Computed values

compound  space group  method  remark  formation energy from the elements [eV/atom]
CaAg2In  Fm-3m  hybrid DFT (HSE06)  doubtful: it includes the strain energy of another functional's geometry  -0.3
Au3Rb2CsSbAs  R3m  PET-OMat-S (machine-learned potential)  -  -0.5
CuNi4Pt5  P4/mmm  r2SCAN+rVV10  -  -0.1
InRh2Ta2  I4/mmm  DFT (LDA)  doubtful: it includes the strain energy of another functional's geometry  -0.4
Mo5W2C7  P-6m2  SevenNet-l3i5 (machine-learned potential)  -  -0.2
Zn2Ca3Ge4  C2/m  SG4  doubtful: it includes the strain energy of another functional's geometry  -0.5
HfBaSe3  Cmcm  DFT (PBEsol)  -  -1.6
Zn2Rh4Sc2B  I4/mmm  hybrid DFT (HSE06)  -  -0.9
Ti5Ge  Cmmm  r2SCAN+SOC  -  -0.3
In2ZnSe4  P-42m  DFT (r2SCAN)  -  -0.8
CsRbPb2Bi2  Imm2  PET-OMAD-S (machine-learned potential)  -  -0.3
IrKF6  R-3m  DFT (LDA)  doubtful: it includes the strain energy of another functional's geometry  -2.2
VCo4Ni  C2/m  SevenNet-0 (machine-learned potential)  -  -0.1
InAuTi4C2  P-6m2  DFT (r2SCAN)  -  -0.8
TiWO4  Pmc2_1  DFT (PBEsol)  -  -2.3
ordered In0.25Al0.75P  Cm  r2SCAN+D4  -  -0.6